r²SCAN, from the Fermi surface run on tetragonal Ba₃Ru₂O₇ (space group I4/mmm) finished: mean plasma frequency = 2.73 eV
r²SCAN run on monoclinic Mg₂Te₃O₈ (space group C2/c), (001) face finished: surface energy = 0.49 J/m2
r²SCAN run on monoclinic Cu₂AlS₃ (space group Cc) finished: energy of formation = -0.75 eV/atom
r²SCAN+DMFT at 600 K run on monoclinic Ti₆N₅ (space group C2/m) finished: magnetic ions' share of the states at the poorer edge of the gap by DMFT, taken as 0 if there is no gap or a wide band sets it = 0.00 %
r²SCAN run on orthorhombic K₂SiN₂ (space group Ibam), (110) face finished: work function = 1.63 eV
r²SCAN run on monoclinic Ti₄C₂O (space group C2/m) finished: net moment = 0.00 μB/atom
r²SCAN run on tetragonal Fe₄CoGa (space group P4/mmm), (101) face finished: work function = 4.04 eV
r²SCAN run on monoclinic SrCaYRuO₆ (space group Pc), (10-1) face finished: surface energy = 1.34 J/m2
r²SCAN run on orthorhombic BaMg₂O₃ (space group Cmc2₁) finished: shear modulus = 37 GPa, Young's modulus = 98 GPa
r²SCAN run on orthorhombic La₂Rh₂Au (space group Cmmm) finished: net moment = 0.00 μB/atom
r²SCAN+rVV10 run on orthorhombic Sc₂TeS₂ (space group Immm) finished: net moment = 0.00 μB/atom
r²SCAN run on tetragonal MnPd₄ (space group I4/m) finished: energy of formation = -0.29 eV/atom